{"compound": "Be", "space_group": "P63/mmc", "method": "AM05", "DOS within ~0.2 eV of E_F [states/eV per atom]": 0.059}
{"compound": "Ta6CN2", "space_group": "C2/m", "system": "under biaxial strain of +2.4% in the (001) plane, other dimensions fixed", "method": "r²SCAN", "DOS within ~0.2 eV of E_F [states/eV per atom]": 0.420, "ΔE vs. the undeformed cell [meV/atom]": 28.70, "⟨σ_∥⟩ (tension positive) [GPa]": 13.52}
{"compound": "HfVS4", "system": "2D sheet", "method": "PBE", "DOS within ~0.2 eV of E_F [states/eV per atom]": 0.683, "largest atomic spin magnetic moment [μ_B]": 0.001, "spin polarization ratio near the Fermi energy [%]": 85.27}
{"compound": "La2NP", "space_group": "R-3m", "method": "PBEsol", "remark": "doubtful", "DOS within ~0.2 eV of E_F [states/eV per atom]": 0.128}
{"compound": "TiTa", "space_group": "Cmmm", "system": "same cell size and shape as TiMo", "method": "PBE+SOC", "DOS within ~0.2 eV of E_F [states/eV per atom]": 1.471, "average Fermi velocity [10⁵ m/s]": 3.776}
{"compound": "YPd2Si2", "space_group": "I4/mmm", "method": "PBEsol", "DOS within ~0.2 eV of E_F [states/eV per atom]": 0.486}
{"compound": "Heusler TiNi2In", "system": "-0.75% isotropic strain within the (001) plane", "method": "PBEsol", "DOS within ~0.2 eV of E_F [states/eV per atom]": 0.861, "average Fermi velocity [10⁵ m/s]": 2.800, "ΔE vs. the undeformed cell [meV/atom]": 0.633, "⟨σ_∥⟩ (tension positive) [GPa]": -1.016}
{"compound": "Cd2C", "space_group": "Fm-3m", "method": "revPBE", "DOS within ~0.2 eV of E_F [states/eV per atom]": 0.117}
{"compound": "NbMo2", "space_group": "P-3m1", "method": "rSCAN", "DOS within ~0.2 eV of E_F [states/eV per atom]": 0.504}
{"compound": "Pd2Ni2GeSi3", "space_group": "Pm", "system": "under biaxial strain of +1% in the (001) plane, other dimensions fixed", "method": "PBEsol", "DOS within ~0.2 eV of E_F [states/eV per atom]": 0.327, "ΔE vs. the undeformed cell [meV/atom]": 3.118, "⟨σ_∥⟩ (tension positive) [GPa]": 3.676}
{"compound": "Al3Nb3C4", "space_group": "P3m1", "method": "rev-vdW-DF2", "remark": "doubtful: the average over energy may be far from the value at the Fermi level itself, and can even change the other way", "DOS within ~0.2 eV of E_F [states/eV per atom]": 0.571}
{"compound": "HfTi3Si3Ge", "space_group": "Pm", "method": "r²SCAN", "DOS within ~0.2 eV of E_F [states/eV per atom]": 0.274}